First-principles data

α-quartz SiO2(0001) with 9.7 geminal silanols per nm², recoil ejection of Si(OH)2 from the surface, 17.04 eV of recoil energy imparted along the outward normal to the entire Si(OH)2 moiety, attached via 2 Si–O bonds with its Si lying 1.00 Å beneath the topmost atom, 1.44 nm² simulation cell, 0 K, single run by r²SCAN molecular dynamics (remark: may be off, as the trajectory didn't conserve energy well) -> normal component of the Si(OH)2 kinetic energy after 7.45 fs 14.31 eV, normal component of the Si(OH)2 kinetic energy after 16.48 fs 9.35 eV, normal component of the Si(OH)2 kinetic energy after 26.6 fs 5.03 eV, normal component of the Si(OH)2 kinetic energy after 42.45 fs 1.42 eV, normal component of the Si(OH)2 kinetic energy after 72.28 fs 0.44 eV, normal component of the Si(OH)2 kinetic energy after 119.58 fs 0.18 eV
CrB-type ScSi (Cmcm), (001) top surface, current along [100], single crystal with fully diffuse surfaces by r²SCAN + a Boltzmann size-effect model (remark: not checked against measurements; its bulk resistivity comes from a calculation that missed its lab check) -> resistivity at 295 K for a film thickness of 5 nm 116 μΩ cm, resistivity at 295 K for a film thickness of 10 nm 82.3 μΩ cm, resistivity at 295 K for a film thickness of 20 nm 64.2 μΩ cm
low-density a-InGaZnO4 (ρ = 5.24 g/cm³), O atom (neighbours Ga at 1.83 Å (which has 4 O), Ga at 1.87 Å (3 O), In at 2.34 Å (5 O); 2.72 Å from the defect) at an O vacancy (charge +1; the missing O was bonded to 2 Ga and 1 Zn; nearest metals Ga at 1.8 Å, Zn at 2.1 Å, Ga at 2.7 Å, Zn at 3.1 Å and Zn at 3.6 Å) by r²SCAN (remark: not checked against measurements; a learned potential made the glass; this form is never the stable one in HSE06) -> ¹⁷O isotropic hfcc -68.1 MHz, ¹⁷O hyperfine principal value (smallest in magnitude) -59.0 MHz, principal ¹⁷O hyperfine coupling constant of intermediate magnitude -59.6 MHz, principal ¹⁷O hyperfine coupling constant of largest magnitude -85.7 MHz
the reaction Al(N(CH3)2)* → Al* + N(CH3)2* on Mo(321) by rev-vdW-DF2 -> Al–N distance in the transition state, breaking bond 2.58 angstrom, TS imaginary mode frequency with a frozen slab (absolute value) 168 cm-1, net charge on the adsorbate at the saddle point (Bader partitioning) 0.12 e, ZPVE correction to the forward barrier height -0.04 eV
Cl-terminated (-111) surface of monoclinic HfO2 with 9.2 Cl atoms per nm², reaction Hf* + 4 Cl* + 2 CH4(g) → Hf vacancy + HfCl2(CH3)2(g) + 2 HCl(g) at a top Hf atom (originally bonded to 4 O and 3 Cl), 1.31 nm^2 surface supercell by r²SCAN+rVV10 (remark: this method missed its lab check on which materials etch; includes the strain of a crowded layer; may include a rearrangement of the surface) -> ΔE_overall per atom removed 5.83 eV
4H-SiC, Ag interstitial, net spin moment: 1 μB for charge +2, 0 μB for charge +1, metastable defect configuration for charge +1 by HSE06 + one-dimensional multiphonon theory (remark: from an extrapolated curve; such values missed their lab check badly, and real capture can be far faster) -> hole-capture cross section of the +1 charge state at 300 K, direct multiphonon process 7e-18 cm², hole-capture cross section of the +1 charge state at 150 K, direct multiphonon process 1.1e-18 cm², hole-capture cross section of the +1 charge state at 450 K, direct multiphonon process 1.8e-17 cm², direct multiphonon rate coefficient for hole capture at T = 300 K into the defect with initial charge q = +1 6.4e-11 cm³/s, activation energy of the hole capture cross section near 300 K for charge state +1 0.06 eV
Si(100)-(2×1):H, one H per surface dimer atom, reaction Si-H* + SiH2I2 → Si-SiH2I* + HI (ligand exchange on a hydrogen-ended surface), periodic surface cell, 1.18 nm² by rev-vdW-DF2//r²SCAN+rVV10 (remark: not checked against measurements) -> reactant adsorption energy (negative if bound) -0.38 eV, reaction energy from separated reactants to separated products 0.35 eV, reaction energy excluding product desorption (separated reactants to adsorbed products) 0.14 eV, desorption energy E_des (gaseous product) 0.21 eV
bilayer of α-In2Se3-type Ga2Se3 (fourfold side up) on α-In2Se3-type Ga2Se3 (fourfold side down) sliding from AbBcA BaCcB to AbBcA CbAaC stacking, stacking order: bottom → top, anions: uppercase by optB86b-vdW (remark: not checked against measurements; sensitive to the choice of valence shells) -> E_b 20.45 meV/Å^2, maximum interlayer shear stress 336 MPa
bare Cu(111), reaction [C4H9S]* + HfCp(NMe2)3 → NMe2* + [C4H9S]Hf(C5H5)(NMe2)2* (HfCp(NMe2)3 = (cyclopentadienyl)tris(dimethylamido)hafnium) at a full inhibitor layer of diethyl sulfide (bound by Et2S → C4H9S* + ½ H2; 2.7 per nm²), less one molecule per cell,, 1.48 nm² cell, gas at 10 Pa by transition-state theory on rev-vdW-DF2//r²SCAN+rVV10 (remark: not checked against measurements; an unconfirmed saddle; the product can fall back, so it assumes a further step that takes 1 s; with estimated vibrations) -> log10 of the site-normalised net rate (s⁻¹) at 150 °C, parallel reactions not considered -21.7, log10 of the site-normalised net rate (s⁻¹) at 250 °C, parallel reactions not considered -20.5, log10 of the site-normalised net rate (s⁻¹) at 350 °C, parallel reactions not considered -19.7
gaseous NBr3, name: nitrogen tribromide by CCSD(T)//ωB97X-D3(BJ) (remark: not checked against measurements) -> IP_ad 9.15 eV, vertical EA 1.59 eV, EA_ad 2.42 eV, negative-ion vertical detachment energy 3.33 eV
bare Ru(0001), N atom (bonded to 2 H, and to 2 Ru of the surface) of intact adsorbed NH2, coverage 0.99 per nm² by r²SCAN ΔSCF on r²SCAN+rVV10 geometries -> N 1s binding energy (referenced to the Fermi level, calibrated to one measured line) 397.99 eV
gaseous GeMe(NH2)2⁻, singlet, anion of: diamido(methyl)germanium by ωB97X-D3(BJ) -> Ge–C distance 2.025 angstrom, r(Ge-N) (center to ligand) 1.957 angstrom, θ_C-Ge-N 93 deg, N–Ge–N angle 103 deg
the gas-phase ion-pair formation e⁻ + RuF2(CO) → RuF(CO)⁺ + F⁻ + e⁻ by B2GP-PLYP-D3(BJ)//ωB97X-D3(BJ) (remark: not checked against measurements; a ground state's spin is unsure) -> 0 K thermochemical threshold energy 9.64 eV
CH3CH2CH2_ad → CH3CH2CH_ad + H_ad on PtSi (011) (Si-terminated, axes b < a < c) by harmonic transition-state theory on rev-vdW-DF2 (remark: this method missed its lab check on barriers; the barrier may be too low, as DFT didn't follow the whole path) -> log10 of the forward rate constant in s⁻¹ at 200 °C -4.4, log10 of the forward rate constant in s⁻¹ at 300 °C -1.4, log10 of the forward rate constant in s⁻¹ at 400 °C 0.7, log10 of the reverse rate coefficient in s⁻¹ per surface site at 300 °C, for unit coverages of the reacting species 4.7
the reaction SiF2I2* → SiF2I* + I* on Si-terminated tetragonal MoSi2(112) by optB88-vdW//rev-vdW-DF2 (remark: not checked against measurements) -> reaction energy at infinite separation of the adsorbed species -1.46 eV
atomic Cl adsorbed on Al-terminated Al3Ta(110) by rev-vdW-DF2 -> ΔE_ZPE upon adsorption 0.02 eV, net Bader charge of the adsorbate -0.88 e, adsorption-induced work function shift Δφ for a surface area of 1.4 nm² per adsorbate 0.25 eV, maximum harmonic vibrational wavenumber of the adsorbate 222 cm-1